Simulation summary

compound & case & functional & remark & result \\
\hline
gaseous CoCp(CNMe) & name: (cyclopentadienyl)(methyl isocyanide)cobalt & binary-encounter-Bethe (BEB) theory on Hartree-Fock orbitals with an ωB97M-V threshold & not checked against measurements & 8 eV total electron ionisation (EI) cross-section 0.325 Å²; 10 eV total electron ionisation (EI) cross-section 1.27 Å² \\
gaseous InMe(OtBu) & name: (tert-butoxo)(methyl)indium & binary-encounter-Bethe (BEB) theory on G0W0 levels//ωB97X-D3(BJ) & not checked against measurements & 8 eV total electron ionisation (EI) cross-section 0.0751 Å²; 10 eV total electron ionisation (EI) cross-section 0.476 Å²; 12 eV total electron ionisation (EI) cross-section 1.25 Å²; 15 eV total electron ionisation (EI) cross-section 3.45 Å²; 20 eV total electron ionisation (EI) cross-section 8.23 Å²; 30 eV total electron ionisation (EI) cross-section 15.0 Å² \\
gaseous WCp & name: (cyclopentadienyl)tungsten & binary-encounter-Bethe (BEB) theory on Hartree-Fock orbitals with an ωB97M-V threshold & not checked against measurements; a ground state's spin is unsure; a structure keeps a stray imaginary mode & 8 eV total electron ionisation (EI) cross-section 1.01 Å² \\
gaseous Ge(SiH3)3 & name: tris(silyl)germanium & binary-encounter-Bethe (BEB) theory on G0W0 levels//ωB97X-D3(BJ) & not checked against measurements & 8 eV total electron ionisation (EI) cross-section 0.0349 Å²; 10 eV total electron ionisation (EI) cross-section 0.452 Å²; 12 eV total electron ionisation (EI) cross-section 1.58 Å²; 15 eV total electron ionisation (EI) cross-section 4.55 Å²; 20 eV total electron ionisation (EI) cross-section 9.52 Å²; 30 eV total electron ionisation (EI) cross-section 15.5 Å² \\
gaseous BiO & name: bismuth monoxide & binary-encounter-Bethe (BEB) theory on G0W0 levels//ωB97X-D3(BJ) & not checked against measurements & 8 eV total electron ionisation (EI) cross-section 0.0426 Å²; 10 eV total electron ionisation (EI) cross-section 0.353 Å²; 12 eV total electron ionisation (EI) cross-section 0.983 Å²; 15 eV total electron ionisation (EI) cross-section 2.10 Å²; 20 eV total electron ionisation (EI) cross-section 3.56 Å²; 30 eV total electron ionisation (EI) cross-section 5.37 Å² \\
gaseous ReS & name: rhenium monosulfide & binary-encounter-Bethe (BEB) theory on G0W0 levels//ωB97X-D3(BJ) & not checked against measurements; a ground state's spin is unsure & 8 eV total electron ionisation (EI) cross-section 0.0233 Å²; 10 eV total electron ionisation (EI) cross-section 0.608 Å²; 12 eV total electron ionisation (EI) cross-section 1.91 Å²; 15 eV total electron ionisation (EI) cross-section 4.04 Å²; 20 eV total electron ionisation (EI) cross-section 6.62 Å²; 30 eV total electron ionisation (EI) cross-section 9.54 Å² \\
gaseous Hf(NMe2)3(NEtMe) & name: tris(dimethylamido)(ethylmethylamido)hafnium & binary-encounter-Bethe (BEB) theory on G0W0 levels//ωB97X-D3(BJ) & not checked against measurements & 8 eV total electron ionisation (EI) cross-section 0.0849 Å²; 10 eV total electron ionisation (EI) cross-section 1.54 Å²; 12 eV total electron ionisation (EI) cross-section 3.40 Å²; 15 eV total electron ionisation (EI) cross-section 7.70 Å²; 20 eV total electron ionisation (EI) cross-section 17.4 Å²; 30 eV total electron ionisation (EI) cross-section 31.0 Å² \\
gaseous SnMe(NH2)2 & name: diamido(methyl)tin & binary-encounter-Bethe (BEB) theory on G0W0 levels//ωB97X-D3(BJ) & not checked against measurements & 8 eV total electron ionisation (EI) cross-section 0.0890 Å²; 10 eV total electron ionisation (EI) cross-section 0.487 Å²; 12 eV total electron ionisation (EI) cross-section 1.35 Å²; 15 eV total electron ionisation (EI) cross-section 2.99 Å²; 20 eV total electron ionisation (EI) cross-section 6.10 Å²; 30 eV total electron ionisation (EI) cross-section 10.2 Å² \\
gaseous ZrMe2 & name: dimethylzirconium & binary-encounter-Bethe (BEB) theory on Hartree-Fock orbitals with an ωB97M-V threshold & not checked against measurements; a ground state's spin is unsure & 8 eV total electron ionisation (EI) cross-section 0.639 Å²; 10 eV total electron ionisation (EI) cross-section 1.46 Å²; 12 eV total electron ionisation (EI) cross-section 2.56 Å² \\
gaseous Rh(NMe2) & name: (dimethylamido)rhodium & binary-encounter-Bethe (BEB) theory on G0W0 levels//ωB97X-D3(BJ) & not checked against measurements & 8 eV total electron ionisation (EI) cross-section 0.370 Å²; 10 eV total electron ionisation (EI) cross-section 1.77 Å²; 12 eV total electron ionisation (EI) cross-section 3.21 Å²; 15 eV total electron ionisation (EI) cross-section 5.41 Å²; 20 eV total electron ionisation (EI) cross-section 9.10 Å²; 30 eV total electron ionisation (EI) cross-section 13.8 Å² \\
gaseous Mo(iPrCp)2H2 & name: dihydridobis(isopropylcyclopentadienyl)molybdenum & binary-encounter-Bethe (BEB) theory on G0W0 levels//ωB97X-D3(BJ) & not checked against measurements & 8 eV total electron ionisation (EI) cross-section 0.685 Å²; 10 eV total electron ionisation (EI) cross-section 2.14 Å²; 12 eV total electron ionisation (EI) cross-section 4.70 Å²; 15 eV total electron ionisation (EI) cross-section 10.7 Å²; 20 eV total electron ionisation (EI) cross-section 21.8 Å²; 30 eV total electron ionisation (EI) cross-section 37.2 Å² \\
gaseous Co(CO)(NO)(NMe3) & name: carbonyl(nitrosyl)(trimethylamine)cobalt & binary-encounter-Bethe (BEB) theory on G0W0 levels//ωB97X-D3(BJ) & not checked against measurements; spin-contaminated & 8 eV total electron ionisation (EI) cross-section 0.149 Å²; 10 eV total electron ionisation (EI) cross-section 0.831 Å²; 12 eV total electron ionisation (EI) cross-section 1.59 Å²; 15 eV total electron ionisation (EI) cross-section 2.91 Å²; 20 eV total electron ionisation (EI) cross-section 6.96 Å²; 30 eV total electron ionisation (EI) cross-section 13.6 Å² \\
gaseous Zr(MeCp)2Me(OMe) & name: methoxo(methyl)bis(methylcyclopentadienyl)zirconium & binary-encounter-Bethe (BEB) theory on G0W0 levels//ωB97X-D3(BJ) & not checked against measurements & 8 eV total electron ionisation (EI) cross-section 0.00970 Å²; 10 eV total electron ionisation (EI) cross-section 1.37 Å²; 12 eV total electron ionisation (EI) cross-section 3.57 Å²; 15 eV total electron ionisation (EI) cross-section 8.41 Å²; 20 eV total electron ionisation (EI) cross-section 18.0 Å²; 30 eV total electron ionisation (EI) cross-section 31.5 Å² \\
gaseous Ir(NMe2) & name: (dimethylamido)iridium & binary-encounter-Bethe (BEB) theory on G0W0 levels//ωB97X-D3(BJ) & not checked against measurements & 8 eV total electron ionisation (EI) cross-section 0.173 Å²; 10 eV total electron ionisation (EI) cross-section 1.41 Å²; 12 eV total electron ionisation (EI) cross-section 2.88 Å²; 15 eV total electron ionisation (EI) cross-section 5.05 Å²; 20 eV total electron ionisation (EI) cross-section 8.68 Å²; 30 eV total electron ionisation (EI) cross-section 13.4 Å² \\
gaseous SrH2 & name: strontium dihydride & binary-encounter-Bethe (BEB) theory on G0W0 levels//ωB97X-D3(BJ) & not checked against measurements & 8 eV total electron ionisation (EI) cross-section 0.158 Å²; 10 eV total electron ionisation (EI) cross-section 1.59 Å²; 12 eV total electron ionisation (EI) cross-section 3.02 Å²; 15 eV total electron ionisation (EI) cross-section 4.60 Å²; 20 eV total electron ionisation (EI) cross-section 6.13 Å²; 30 eV total electron ionisation (EI) cross-section 7.19 Å² \\
gaseous Zr(SH) & name: (sulfanyl)zirconium & binary-encounter-Bethe (BEB) theory on G0W0 levels//ωB97X-D3(BJ) & not checked against measurements; a ground state's spin is unsure & 8 eV total electron ionisation (EI) cross-section 0.774 Å²; 10 eV total electron ionisation (EI) cross-section 2.08 Å²; 12 eV total electron ionisation (EI) cross-section 3.78 Å²; 15 eV total electron ionisation (EI) cross-section 5.96 Å²; 20 eV total electron ionisation (EI) cross-section 8.52 Å²; 30 eV total electron ionisation (EI) cross-section 11.1 Å² \\
gaseous IrMe & name: methyliridium & binary-encounter-Bethe (BEB) theory on G0W0 levels//ωB97X-D3(BJ) & not checked against measurements & 8 eV total electron ionisation (EI) cross-section 0.0178 Å²; 10 eV total electron ionisation (EI) cross-section 0.568 Å²; 12 eV total electron ionisation (EI) cross-section 1.61 Å²; 15 eV total electron ionisation (EI) cross-section 3.29 Å²; 20 eV total electron ionisation (EI) cross-section 5.84 Å²; 30 eV total electron ionisation (EI) cross-section 8.88 Å² \\
gaseous ZrO & name: zirconium monoxide & binary-encounter-Bethe (BEB) theory on G0W0 levels//ωB97X-D3(BJ) & not checked against measurements; a ground state's spin is unsure; spin-contaminated & 8 eV total electron ionisation (EI) cross-section 0.486 Å²; 10 eV total electron ionisation (EI) cross-section 1.39 Å²; 12 eV total electron ionisation (EI) cross-section 2.14 Å²; 15 eV total electron ionisation (EI) cross-section 3.48 Å²; 20 eV total electron ionisation (EI) cross-section 5.05 Å²; 30 eV total electron ionisation (EI) cross-section 6.62 Å² \\
gaseous AlCpH & name: (cyclopentadienyl)hydridoaluminium & binary-encounter-Bethe (BEB) theory on G0W0 levels//ωB97X-D3(BJ) & not checked against measurements & 8 eV total electron ionisation (EI) cross-section 0.350 Å²; 10 eV total electron ionisation (EI) cross-section 1.02 Å²; 12 eV total electron ionisation (EI) cross-section 2.14 Å²; 15 eV total electron ionisation (EI) cross-section 4.11 Å²; 20 eV total electron ionisation (EI) cross-section 7.61 Å²; 30 eV total electron ionisation (EI) cross-section 12.3 Å² \\
gaseous FeCp2 & name: bis(cyclopentadienyl)iron & binary-encounter-Bethe (BEB) theory on Hartree-Fock orbitals with an ωB97M-V threshold & not checked against measurements; its ionization threshold is unsure & 8 eV total electron ionisation (EI) cross-section 0.276 Å²; 10 eV total electron ionisation (EI) cross-section 1.05 Å²; 12 eV total electron ionisation (EI) cross-section 2.59 Å²; 15 eV total electron ionisation (EI) cross-section 4.84 Å²; 20 eV total electron ionisation (EI) cross-section 9.77 Å²; 30 eV total electron ionisation (EI) cross-section 17.4 Å² \\
gaseous TaCl2(NMe2) & name: dichloro(dimethylamido)tantalum & binary-encounter-Bethe (BEB) theory on G0W0 levels//ωB97X-D3(BJ) & not checked against measurements; a ground state's spin is unsure; spin-contaminated & 8 eV total electron ionisation (EI) cross-section 0.600 Å²; 10 eV total electron ionisation (EI) cross-section 1.35 Å²; 12 eV total electron ionisation (EI) cross-section 2.20 Å²; 15 eV total electron ionisation (EI) cross-section 4.77 Å²; 20 eV total electron ionisation (EI) cross-section 9.48 Å²; 30 eV total electron ionisation (EI) cross-section 15.7 Å² \\
gaseous TeMe(OtBu) & name: (tert-butoxo)(methyl)tellurium & binary-encounter-Bethe (BEB) theory on G0W0 levels//ωB97X-D3(BJ) & not checked against measurements & 8 eV total electron ionisation (EI) cross-section 0.0915 Å²; 10 eV total electron ionisation (EI) cross-section 0.817 Å²; 12 eV total electron ionisation (EI) cross-section 1.82 Å²; 15 eV total electron ionisation (EI) cross-section 4.15 Å²; 20 eV total electron ionisation (EI) cross-section 9.16 Å²; 30 eV total electron ionisation (EI) cross-section 16.1 Å² \\
gaseous IrCp & name: (cyclopentadienyl)iridium & binary-encounter-Bethe (BEB) theory on G0W0 levels//ωB97X-D3(BJ) & not checked against measurements & 8 eV total electron ionisation (EI) cross-section 0.560 Å²; 10 eV total electron ionisation (EI) cross-section 2.09 Å²; 12 eV total electron ionisation (EI) cross-section 3.90 Å²; 15 eV total electron ionisation (EI) cross-section 6.63 Å²; 20 eV total electron ionisation (EI) cross-section 11.0 Å²; 30 eV total electron ionisation (EI) cross-section 16.7 Å² \\
gaseous ZrCl2(NMe2) & name: dichloro(dimethylamido)zirconium & binary-encounter-Bethe (BEB) theory on G0W0 levels//ωB97X-D3(BJ) & not checked against measurements & 8 eV total electron ionisation (EI) cross-section 0.154 Å²; 10 eV total electron ionisation (EI) cross-section 0.551 Å²; 12 eV total electron ionisation (EI) cross-section 1.24 Å²; 15 eV total electron ionisation (EI) cross-section 3.89 Å²; 20 eV total electron ionisation (EI) cross-section 8.54 Å²; 30 eV total electron ionisation (EI) cross-section 14.7 Å² \\